Simulation summary

With HSE06, we obtain for the C_As–Vac_As pair in cubic gallium monoarsenide (ground-state structure at each charge state q) (remark: the pair may not be bound) a transition level above valence band (0/-2) of 1.14 eV, a pressure coefficient of the transition level's height above the valence band (0/-2) of -44 meV/GPa and a pressure coefficient of the transition level's depth below the conduction band (0/-2) of 161 meV/GPa.
With r2SCAN+rVV10, we obtain for a regular Al-O bond near the interface of Al2O3 on As-terminated In0.5Ga0.5As(001) (1.0 Å into the amorphous Al2O3 from interface 1, the upper As-terminated (001) face of In0.5Ga0.5As against Al2O3, total charge 0, reaction: Al-O + H2O → Al-OH + H-O) (remark: one path at one site in one model; the bonds that change differ from those named; not checked against measurements) a reverse barrier of 2.72 eV.
Calculations on an unsupported 8-cation-layer Hf0.5Zr0.5O2 (110) slab cleaved from the monoclinic P21/c phase (alternating Hf and Zr planes, +3% biaxial strain, clean surfaces) with r2SCAN+rVV10 (remark: not checked against measurements) yield a mean cation Bader charge in cation layer 1 (counted from the surface, mean of both faces) of 2.59 e, a mean cation Bader charge in cation layer 2 (counted from the surface, mean of both faces) of 2.65 e, a mean cation Bader charge in cation layer 3 (counted from the surface, mean of both faces) of 2.66 e and a mean cation Bader charge in cation layer 4 (counted from the surface, mean of both faces) of 2.66 e.
With rev-vdW-DF2//r2SCAN+rVV10, we obtain for GeH4 adsorbed on dried a-SiO2 with strained, exposed Si sites and 1.4 free OH/nm² (1.45 nm² supercell) (remark: not checked against measurements; one patch of a glass that a learned potential made; the slab has a lower form) a molecular adsorption energy (negative if bound) of -0.28 eV.
With harmonic transition-state theory on RPBE//rev-vdW-DF2, we obtain for NH3* + O* -> NH2* + OH* on Rh (211) (remark: a lower minimum lies just before the saddle) a log10 of the forward rate constant in s⁻¹ (200 °C, per site at unit coverages) of 3.6, a log10 of the forward rate constant in s⁻¹ (300 °C, per site at unit coverages) of 5.0 and a log10 of the forward rate constant in s⁻¹ (400 °C, per site at unit coverages) of 6.1.
With RPBE on rescaled r2SCAN geometries, we obtain for a freestanding 0.65-nm-thick (0001)-oriented thin film of osmium (P6_3/mmc) (number of atomic layers: 3, T: 300 K, transport axis: [1-100]) (remark: not checked against measurements) a ballistic conductance per width of 12.1 G₀/nm, a ballistic conductance per cross-sectional area of 1.44 ×10¹⁵ S/m², a ratio to the bulk's ballistic conductance per area of 1.29 and a ratio to the bulk's conductivity (at the same constant relaxation time) of 1.08.
Calculations on an O atom (bonded to 2 In and 1 Zn; 3.34 Å from the defect) at interstitial H (charge +1; as a hydroxyl; nearest metals Zn at 2.5 Å, Zn at 2.5 Å, In at 2.8 Å, In at 2.9 Å and In at 3.1 Å) in amorphous ternary oxide containing indium and zinc in a mole ratio of 1 to 1 with r2SCAN (remark: such values missed their lab check; a learned potential made the glass) yield a quadrupole coupling C_Q of ¹⁷O of 4.34 MHz and a field-gradient asymmetry η of 0.62.
Calculations on the N_i defect in zinc blende boron monophosphide (+1 charge state, excluding phonon scattering by free carriers) with HSE06 (partly with r2SCAN force constants) + T-matrix and Boltzmann transport (remark: the same calculation in r2SCAN missed its lab check on dopants that give free carriers; from a small supercell, whose images affect the defect strongly) yield a threshold defect concentration (lowering the lattice thermal conductivity at 300 K by 10%) of 2.5e+18 cm⁻³ and a threshold defect concentration (lowering the lattice thermal conductivity at 300 K by 50%) of 4.4e+19 cm⁻³.
With LAK on r2SCAN geometries, we obtain for an O atom (bonded to 2 In, 1 Ga and 1 Zn at 1.86 to 2.30 Å) in amorphous InGaZnO4 of low density (5.53 g/cm³) (defect-free, quenched sample 2) (remark: such values missed their lab check; a learned potential made the glass) a quadrupole coupling C_Q of ¹⁷O of -0.85 MHz.
Calculations on F on O's site in amorphous In-Zn oxide (In:Zn = 2:1) (at an O site originally bonded to In at 2.05 Å, In at 2.11 Å, In at 2.13 Å, Fermi level at the conduction band minimum, against ½F2 and ½O2) with DD-PBE0 (remark: a learned potential made the glass; not checked against measurements; one site in one model) yield a formation energy (charge +1) of -0.96 eV and a formation energy (charge -1) of -0.44 eV.
Calculations on a Si atom (bonded to 3 O at 1.62 to 1.66 Å and 1 Si at 2.53 Å; 1.3 Å from the defect's centre; 2.2 Å into the amorphous SiO2 from the interface) at an O vacancy (charge 0; 2.5 Å into the amorphous SiO2 from the interface) in a stack of model 2 of the SiO2/Si(001) interface with PBEsol ΔSCF on HSE06 geometries (remark: atoms' shifts narrowly missed their lab check; one small model of the interface; the frozen core made Si's shifts 12% too large in test molecules; includes this model's interface dipole) yield a core-level Si 2p binding-energy shift (relative to the mean line inside the Si without the defect) of 3.14 eV, an initial-state part of the Si 2p shift (relative to the mean line inside the Si without the defect) of 1.60 eV and a final-state (screening) part of the Si 2p shift (relative to the mean line inside the Si without the defect) of 1.54 eV.
With LAK on r2SCAN geometries, we obtain for heavily doped InAs (F-43m) with 1.56% substitution of In by Be ([Be] = 2.8×10²⁰ cm⁻³) (periodically arranged neutral impurities, cell dimensions from r2SCAN+rVV10 for the undoped crystal, no spin-orbit interaction) (remark: the same calculation in HSE06 missed its lab check) a calculated change in the band gap (undoped host with as many holes in jellium) of 0.002 eV, a rise of the absorption edge (undoped host with as many holes in jellium) of 0.242 eV, an optical effective mass (undoped host with as many holes in jellium) of 0.484 m_e and a unscreened plasma energy (undoped host with as many holes in jellium) of 0.890 eV.
Calculations on the Vac_Ga defect in monoclinic gallium sesquioxide (gallium site having 4 oxygen neighbours, mean distance 1.84 Å, excess of spin-up over spin-down worth 2 μB at charge +1 and 1 μB at charge 0) with r2SCAN (remark: the same atoms are lower as another defect; one charge is never the lowest (negative U); the spin is unsure; the host also self-traps holes; from an extrapolated curve; such barriers missed their lab check, and real ones can be far lower) yield a classical capture barrier from the configuration-coordinate curves (hole capture at charge 0) of 0.01 eV and a Marcus capture barrier (hole capture at charge 0) of 0.01 eV.
Calculations on Cl⁺ fragment ion production via e⁻ + C2HCl3 → CCl2CH + Cl⁺ + 2e⁻ in the gas phase (parent molecule: trichloroethylene) with B2GP-PLYP-D3(BJ)//ωB97X-D3(BJ) (remark: this method's mean absolute error is over its lab check's limit) yield a thermochemical threshold energy at 0 K of 16.88 eV.
With PBEsol ΔSCF on r2SCAN geometries, we obtain for the F_O–N_O pair in disilicon dinitride oxide (Cmc2_1) (charge 0, atom: Si with 4 N at 1.62 to 1.79 Å, 1.6 Å from the defect) (remark: such values missed their lab check; the frozen core may make Si's shifts 10 to 20% too large) a core-level Si 2p binding-energy shift (relative to the perfect crystal) of -1.17 eV.
Calculations on the elementary step AlH2(N(CH3)2)* → AlH(N(CH3)2)* + H* over the Mo(110) slab with harmonic transition-state theory on rev-vdW-DF2 (remark: this method missed its lab check on barriers; a bond is so stretched that an adsorbate may be little more than its pieces) yield a log10 of the backward rate constant in s⁻¹ (300 °C, per site at unit coverages) of 10.3.
With TASK on r2SCAN geometries, we obtain for hexagonal SiC (4H, P6₃mc) containing 3.8×10²⁰ Sn atoms/cm³ in place of 0.781% of the C atoms (neutral dopant in a periodic supercell, hexagonal site with 4 Si neighbors, undoped r2SCAN lattice parameters, 3m site symmetry, without SOC) (remark: the same calculation in HSE06 missed its lab check; another form is close in energy, and other methods may prefer it; other states lie between the host-like edges) a calculated change in the band gap on doping (between the host-like band edges) of 0.043 eV.
With r2SCAN on r2SCAN+rVV10 geometries, we obtain for an N atom (bonded to 2 C and Si; one of 2 alike) of intact adsorbed SiH(NMe2)3 on pristine NiSi(010) in the Pnma setting with b as the smallest lattice parameter (adsorbate coverage of 0.89 per nm²) (remark: the thin slab distorts; the surface is metastable, as it has a lower form; at best metastable, as a reacted form is lower) a Bader charge of N (ground state) of -1.56 e and a range of the initial-state N 1s shifts over the like atoms (highest less lowest) of 0.15 eV.
Calculations on the gas-phase dissociation Ge(vinyl) → Ge + C2H3 with ωB97M-V//ωB97X-D3(BJ) (remark: not checked against measurements; an atom's spin-orbit lowering may be too small) yield a bond dissociation energy at 0 K of 3.01 eV.
With scalar-relativistic ωB97M-V, we obtain for an isolated neutral Au–Bi atom pair (ΔE = E_pair − ΣE_atom, lowest electronic state identified) (remark: not checked against measurements; lacks spin-orbit coupling, which matters here) an interaction energy (1.2 Å apart) of 172.5 eV, an interaction energy (1.3 Å apart) of 112.8 eV, an interaction energy (1.4 Å apart) of 73.00 eV, an interaction energy (1.5 Å apart) of 46.65 eV, an interaction energy (1.6 Å apart) of 29.43 eV and an interaction energy (1.8 Å apart) of 10.73 eV.
Calculations on substitutional V on the Al sublattice at an anti-phase boundary on (110) in IrAl (Pm-3m) (fault vector 1/2[1-11], slid laterally off the ideal configuration) with PBEsol on r2SCAN geometries (remark: not checked against measurements; the guest's magnetic state differs between sites) yield a segregation energy (on the site nearest the fault plane, negative if bound) of -0.628 eV.
With r2SCAN+rVV10, we obtain for a free-standing (100) film of 8 cation layers cut from body-centred tetragonal (P42/mnm) GaN (indexed with a = 5.5 Å, b = 5.5 Å, c = 3.2 Å, no adsorbates) (remark: not checked against measurements; the k-mesh can miss a band edge) an electron affinity (from the bulk band edge, mean of both faces) of 3.67 eV.
With harmonic transition-state theory on RPBE//rev-vdW-DF2, we obtain for dissociation of adsorbed SiH2F into SiH2* and F* on Si-terminated NiSi2(111) a log10 of the forward rate constant in s⁻¹ (200 °C) of 2.4, a log10 of the forward rate constant in s⁻¹ (300 °C) of 4.1, a log10 of the forward rate constant in s⁻¹ (400 °C) of 5.2 and a log10 of the backward rate constant in s⁻¹ (300 °C, per site at unit coverages) of 4.0.
Calculations on Lu/Ta co-doped tetragonal ZrO2 (P42/nmc) with 6.25% Lu and 6.25% Ta on the cation sites (zero external stress, random alloy modelled by one Zr28Lu2Ta2O64 SQS) with r2SCAN+rVV10 (remark: not checked against measurements) yield a mean optical permittivity of 5.07.
With scalar-relativistic r2SCAN, we obtain for an isolated pair of neutral Nb and Cs atoms (lowest electronic state found, positive if the Cs end is positive) a dipole moment (0.8 Å apart) of 2.39 D, a dipole moment (0.9 Å apart) of 3.31 D, a dipole moment (1 Å apart) of 3.46 D, a dipole moment (1.1 Å apart) of 2.71 D, a dipole moment (1.2 Å apart) of 1.72 D and a dipole moment (1.3 Å apart) of 0.65 D.
Calculations on the band of the bend of OH bonded to two Hf and Mo (the lower in wavenumber of 2 such; one mode per cell) at the reacting site after the step Mo(CO)6 → Mo(CO)5* + CO on hydroxylated monoclinic HfO2(-111), with 2.3 terminal OH and 2.3 bridging OH per nm² (1.3 nm² cell) with PBEsol (remark: not checked against measurements; the product may have lower forms; rough, from few k-points) yield an infrared intensity (per cell, summed over both in-plane directions) of 19 km/mol.
With r2SCAN+rVV10, we obtain for a Cl atom (in Cl2HSi; bonded to Si, and to Al of the surface; one of 2 alike) of reacted SiHCl3 (split into Cl2HSi (on Al and O) and Cl (on Al)) on Al2O3(0001) (α phase, clean surface) (adsorbate coverage of 0.73 per nm²) (remark: other products may be lower) a bond length Cl-Si of 2.14 Å, a bond length Cl-Al (to the surface) of 2.53 Å and a height above the adsorbate-free surface's top heavy atom of 2.5 Å.
Calculations on Ni(100) slab, initially bare, with N surface coverage of 8.3 atoms per square nanometre (0.96 nm² surface cell) with r2SCAN+rVV10 (remark: its electronic state is in doubt; this method missed its lab check on level shifts) yield a work function of 5.32 eV and a change in work function from the unmodified surface of 0.27 eV.
With r2SCAN, we obtain for an O atom (bonded to 1 In and 2 Ga at 1.81 to 2.19 Å) in amorphous ternary oxide containing indium and gallium in a mole ratio of 2 to 1 (defect-free, melt-quenched sample 1) (remark: such values missed their lab check; a learned potential made the glass; the sign means little, as η is near 1) a quadrupole coupling C_Q of ¹⁷O of -3.85 MHz and a field-gradient asymmetry η of 0.92.
With ωB97M-V//ωB97X-D3(BJ), we obtain for the gas-phase dissociation Ge2H4⁻ → GeH2GeH + H⁻ (parent molecule: digermene) (remark: not checked against measurements) a dissociation energy at 0 K of 3.55 eV.
Calculations on the gas-phase dissociative ionization e⁻ + ReI2 → ReI⁺ + I + 2 e⁻ with r2SCAN-D4//ωB97X-D3(BJ) (remark: not checked against measurements) yield a thermochemical threshold energy at 0 K of 10.92 eV.
With RPBE//rev-vdW-DF2, we obtain for SiICH3 adsorbed on Si-terminated t-MoSi2(112) (remark: the same calculation in rev-vdW-DF2 missed its lab check) a formation energy (against CH4(g), SiH4(g), HI(g) and H2(g)) of -0.52 eV.